Crystal; System; Theory; TS distance between the Ge and P atoms that become bonded [angstrom]; TS distance between the H and Si atoms that become bonded [angstrom]; TS bond length of the Ge–H bond that is cleaved [angstrom]; Lower bound on the imaginary vibrational wavenumber of the transition state [cm-1]
clean Si(001) 2×1; "reaction GeH4(g) → GeH3* + H* (dissociative adsorption; GeH3 goes to the P atom and H to the Si atom) at the two atoms of one dimer (bare Si and bare P), cell cross-section 2.36 nm² parallel to the surface"; r²SCAN+rVV10; 2.88; 1.58; 1.87; 209